First-principles data

Si0.5Ge0.5(100)-(2×1), with one Cl on each dimer atom, reaction SiH4 → SiH3* + H* (opening one of the surface's Si-Ge bonds), 1.22 nm² cell by HSE06-D3(BJ)//r2SCAN+rVV10 (remark: not checked against measurements; one random arrangement of the alloy) → E(adsorbed products) − E(separated reactants) 0.21 eV
amorphous SiO2 with 4.1 OH per nm², reaction O-[C5H15N2Si]* + Hf(NMe2)4 → O-Hf(NMe2)3* + [C5H15N2Si]NMe2 (Hf(NMe2)4 = tetrakis(dimethylamido)hafnium) at a full inhibitor layer of tris(dimethylamino)(methyl)silane (bound by SiMe(NMe2)3 + H* → SiC5H15N2* + C2H7N; 1.4 per nm²), 1.45 nm² cell by r2SCAN+rVV10 (remark: not checked against measurements; one patch of a glass that a learned potential made; the separated products may be too high; the slab has a lower form) → reaction energy including product desorption, relative to the separated reactants -0.13 eV
the reaction AlFI3* → AlFI2* + I* on Al/Ir-terminated IrAl(110) by r2SCAN+rVV10//rev-vdW-DF2 (remark: this method puts whole depositions too far uphill; a bond is so stretched that an adsorbate may be little more than its pieces) → reaction energy for separately adsorbed reactants and products -0.45 eV
bare Cu(111), reaction C3H7Cl2Si* → C3H7* + Cl2Si* at a full inhibitor layer of trichloro(propyl)silane (bound by Si(nPr)Cl3 → SiC3H7Cl2* + Cl*; 2.0 per nm²), 1.48 nm² cell by r2SCAN+rVV10 (remark: this method missed its lab check on layers' densities and losses; the products may lie far above their lowest places) → heat of reaction at the DFT energy level (ΔE), to adsorbed products 1.49 eV
hydroxylated m-HfO2(001) (7.6 bridging OH nm⁻²), etch step *Hf + *OH + HCl(g) + H2O(g) → *Hf-Cl + H2O(g) + H2O(g) (HCl turning OH into H2O, with H2O as the proton's relay), 1.06 nm^2 surface supercell by HSE06-D3(BJ)//r2SCAN+rVV10 (remark: not checked against measurements) → reaction energy at infinite separation of both reactants and products 0.11 eV, ΔE_rxn (separated reactants → separated products, most favourable site found) -0.06 eV, reaction energy to the adsorbed products, referenced to the separated reactants, excluding desorption -1.79 eV
bond-breaking step that turns adsorbed CH3CHCHC into adsorbed CH2CHCHC plus hydrogen adatom on Al/Sc-terminated Al3Sc(111) by optB88-vdW//rev-vdW-DF2 (remark: not checked against measurements) → reaction energy for separately adsorbed reactants and products -0.13 eV
step in which adsorbed Al(C2H5)3 and adsorbed NiCl2 react to give adsorbed Al(C2H5)3Cl and adsorbed NiCl on Al/Ni-terminated NiAl(110) by rev-vdW-DF2 (remark: this method puts whole depositions too far uphill) → reaction energy for separately adsorbed reactants and products 0.31 eV
elementary step SiH2OC(CH3)(CHC(CH3)(O))(ads) → acac(ads) + SiH2(ads) on the Mo(321) surface, acac: acetylacetonate by rev-vdW-DF2 (remark: not checked against measurements) → reaction energy for separately adsorbed reactants and products -0.55 eV
W (110), bare, reaction MoO2Cl2 → MoCl* + O* + O* + Cl* (in which further bonds part too), simulation cell cross-section 1.13 nm² by RPBE//r2SCAN+rVV10 (remark: not checked against measurements; other bonds change too) → reaction energy from the separated reactants to the adsorbed products, with the surface annealed -3.55 eV
the reaction AlH(Me-amd)* → Al(Me-amd)* + H* on Ru(0001), Me-amd: N,N'-dimethylacetamidinate by RPBE//rev-vdW-DF2 (remark: this method puts whole depositions too far uphill) → reaction energy for separately adsorbed reactants and products 1.06 eV
the reaction CH3CH(CH3)CH3* → CH3CH(CH2)CH3* + H* on Al-terminated θ-CuAl2(001) by optB88-vdW//rev-vdW-DF2 (remark: not checked against measurements) → reaction energy for separately adsorbed reactants and products 0.26 eV
breakdown of CHOH already adsorbed on nickel (111) into CH* and OH* by RPBE//rev-vdW-DF2 (remark: not checked against measurements) → reaction energy for separately adsorbed reactants and products -0.59 eV
Al(C2H5)F* → AlF* + C2H5* on Al/Co-terminated CoAl(110) by RPBE//rev-vdW-DF2 (remark: this method puts whole depositions too far uphill) → reaction energy for separately adsorbed reactants and products 0.01 eV
reaction Ti(CH3CH(CH3)O)4* + H* → Ti(CH3CH(CH3)O)3* + CH3CH(CH3)OH* on Si-terminated C54-TiSi2(111) by r2SCAN+rVV10//rev-vdW-DF2 (remark: this method puts whole depositions too far uphill) → reaction energy for separately adsorbed reactants and products 0.85 eV
reaction Ti(N(CH3)2)(Cp)* → Ti(N(CH3)2)* + (Cp)* on N/Ti-terminated TiN(100) by rev-vdW-DF2 (remark: this method puts whole depositions too far uphill) → reaction energy for separately adsorbed reactants and products 2.09 eV
hydroxylated monoclinic ZrO2(-111), with 4.5 bridging OH per nm², reaction C4H10O3P* + H2 → BuPO3H2 + H* at a full inhibitor layer of butylphosphonic acid (bound by BuPO3H2 + OH* → PC4H10O3* + H2O; 4.5 per nm²), 1.33 nm² cell by ωB97M-V//r2SCAN+rVV10 (remark: r2SCAN+rVV10 missed its lab check on layers' densities and losses; other bonds change too; the reference surface relaxed to a lower form) → E(adsorbed products) − E(separated reactants) 2.91 eV, reaction energy including product desorption, relative to the separated reactants 3.53 eV, desorption energy of the gaseous by-product 0.61 eV
dissociation step Mo(C6H6)(NH3)(ad) → Mo(C6H6)(ad) + NH3(ad) on β-Mo2N(001) with mixed Mo/N termination by rev-vdW-DF2 (remark: this method puts whole depositions too far uphill; close to its periodic image, so may depend on the cell's size; the program warned about an electronic state) → reaction energy for separately adsorbed reactants and products -0.08 eV
bond-breaking step that turns adsorbed CH3NH into adsorbed CH2NH plus hydrogen adatom on Co/Si-terminated CoSi(100) by r2SCAN+rVV10//rev-vdW-DF2 (remark: not checked against measurements; the slab's lower magnetic state isn't used) → reaction energy for separately adsorbed reactants and products 0.27 eV
CH3CHCH2* → CH2CHCH2* + H* on Rh(211) by r2SCAN+rVV10//rev-vdW-DF2 (remark: not checked against measurements; the slab's lower magnetic state isn't used) → reaction energy for separately adsorbed reactants and products -0.54 eV
the reaction CHNH* → CNH* + H* on Ir(111) by rev-vdW-DF2 (remark: not checked against measurements) → reaction energy for separately adsorbed reactants and products 0.14 eV
Hf(N(CH3)2)4* decomposition to Hf(N(CH3)2)3* and N(CH3)2* on the Hf/N-terminated (100) surface of HfN by optB88-vdW//rev-vdW-DF2 (remark: this method puts whole depositions too far uphill; the program warned about an electronic state) → reaction energy for separately adsorbed reactants and products -0.20 eV
the reaction Al(CH3CH(CH2)CH3)3I* + TiI3* → Al(CH3CH(CH2)CH3)2I* + Ti(CH3CH(CH2)CH3)I3* on Al-terminated Al3Ti(110) by RPBE//rev-vdW-DF2 (remark: this method puts whole depositions too far uphill) → reaction energy for separately adsorbed reactants and products 0.23 eV
the reaction SiCl2N(CH3)2* → N(CH3)2* + SiCl2* on Si-terminated TiSi(210) (axes b < c < a) by RPBE//rev-vdW-DF2 (remark: not checked against measurements) → reaction energy for separately adsorbed reactants and products 0.45 eV
(2×1)-reconstructed Si(100) surface with each dimer atom capped by a single H, etch step F2(g) → F (on a further Si) + F (on a further Si), with the surface's Si-Si parted (the first reaction of F2 near the C-Si dimer bond of (*Si)2(*SiH)CH; C in place of the reacting Si atom), supercell cross-section 1.18 nm² by RPBE//r2SCAN+rVV10 (remark: not checked against measurements) → reaction energy ΔE_r (product relative to isolated reactants) -6.92 eV
surface step SiClF(ads) → SiF(ads) + Cl(ads) on CsCl-structured RuSi(110) with mixed Ru/Si termination by RPBE//rev-vdW-DF2 (remark: not checked against measurements) → reaction energy for separately adsorbed reactants and products 0.65 eV
β-Si3N4(0001) surface terminated with 6.0 OH nm⁻² and 6.0 NH nm⁻², reaction O-H* + HfCp(NMe2)3 → O-Hf(C5H5)(NMe2)2* + HNMe2 (HfCp(NMe2)3 = (cyclopentadienyl)tris(dimethylamido)hafnium), simulation cell cross-section 1.50 nm² by HSE06-D3(BJ)//r2SCAN+rVV10 (remark: not checked against measurements; the gaseous product is hardly bound there; the slab has a lower form) → E(adsorbed products) − E(separated reactants) -1.53 eV
reaction AlCpCl* → Al(Cp)* + Cl* on Al/Rh-terminated RhAl(110) by r2SCAN+rVV10//rev-vdW-DF2 (remark: this method puts whole depositions too far uphill) → reaction energy for separately adsorbed reactants and products 0.19 eV
glassy Y2Si2O7, reaction Y-O + HF → Y-F + H-O of one molecule with one Y-O bond, at one 2.26 Å bond picked for a low transition state and for a low product, with the attacked Y bonded to 8 O, and the leaving O to 1 Si and 2 Y at angles of 98° and 141° to the bond by r2SCAN+rVV10 (remark: this method missed its lab check on reaction energies; a learned potential made the glass; other bonds change too; the search is unsure in glasses with a metal; the molecule falls apart with no barrier; the attacked bond doesn't fully break) → net reaction energy E_rxn (reference: molecule in vacuum and empty glass matrix, negative values favorable) -2.31 eV
B2* → 2 B* on the Al-terminated (110) surface of Al3Ta by r2SCAN+rVV10//rev-vdW-DF2 (remark: not checked against measurements) → reaction energy for separately adsorbed reactants and products 1.76 eV
amorphous MoO3 with an OH density of 4.1 nm⁻², as a model of native Mo oxide, reaction O-H* + HfCp(OMe)3 → O-Hf(OMe)3* + CpH (HfCp(OMe)3 = (cyclopentadienyl)trimethoxohafnium), simulation cell cross-section 1.46 nm² by HSE06-D3(BJ)//r2SCAN+rVV10 (remark: not checked against measurements; one patch of a glass that a learned potential made) → E(adsorbed products) − E(separated reactants) -0.93 eV, reaction energy including product desorption, relative to the separated reactants -0.61 eV, desorption energy of the gaseous by-product 0.33 eV
otherwise clean Ge(001)-2×1 under +1.5% in-plane strain, reaction Cl* + H* → HCl(g) (recombinative desorption) at neighbouring atoms of two dimers in one row (Ge-Cl and Ge-H), periodic surface cell, 2.64 nm² by rev-vdW-DF2//r2SCAN+rVV10 (remark: not checked against measurements) → reaction energy ΔE_r to the isolated products 1.48 eV, energy of reaction to the adsorbed products (desorption not included) 1.16 eV, desorption energy of the gaseous product 0.32 eV